We ran r²SCAN on ScRbCl$_{2}$F$_{2}$ (P4/mmm, #123) and found that its lattice contribution to the thermal conductivity at 300 K (directional average, single isotope per element, r2SCAN + BTE) is 2.73 W/mK and its τ$_{4ph}$⁻¹/τ$_{tot}$⁻¹ for heat-carrying modes (r2SCAN-BTE, T = 300 K) is 17 %.
We ran r²SCAN on Ni$_{3}$K$_{2}$S$_{4}$ (Fddd, #70) and found that its lattice contribution to the thermal conductivity at 300 K (directional average, single isotope per element, r2SCAN + BTE) is 2.24 W/mK and its τ$_{4ph}$⁻¹/τ$_{tot}$⁻¹ for heat-carrying modes (r2SCAN-BTE, T = 300 K) is 18 %.
We ran r²SCAN on ThNCl (P4/nmm, #129) and found that its lattice contribution to the thermal conductivity at 300 K (directional average, single isotope per element, r2SCAN + BTE) is 8.02 W/mK and its τ$_{4ph}$⁻¹/τ$_{tot}$⁻¹ for heat-carrying modes (r2SCAN-BTE, T = 300 K) is 10 %.
When Ba$_{3}$IrC$_{3}$N$_{3}$ (P6$_{3}$/m, #176) is calculated with r²SCAN, the lattice contribution to the thermal conductivity at 300 K (directional average, single isotope per element, r2SCAN + BTE) is 1.94 W/mK and the τ$_{4ph}$⁻¹/τ$_{tot}$⁻¹ for heat-carrying modes (r2SCAN-BTE, T = 300 K) is 23 %.
When 10H-ZnS is calculated with r²SCAN, the lattice contribution to the thermal conductivity at 300 K (directional average, single isotope per element, r2SCAN + BTE) is 29.73 W/mK and the τ$_{4ph}$⁻¹/τ$_{tot}$⁻¹ for heat-carrying modes (r2SCAN-BTE, T = 300 K) is 16 %.